With r2SCAN, we obtain for NbFe2 [Fd-3m] an absorption cross section per unit volume of a small sphere in water from 400 to 700 nm of 11 μm²/μm³ and an absorption cross section per unit volume of a small sphere in water from 700 to 1350 nm of 4.0 μm²/μm³.
Calculations on YMo6Te8 [R-3, rhombohedral] with r2SCAN+rVV10 yield an absorption cross section per unit volume of a small sphere in water from 400 to 700 nm of 6.9 μm²/μm³ and an absorption cross section per unit volume of a small sphere in water from 700 to 1350 nm of 2.3 μm²/μm³.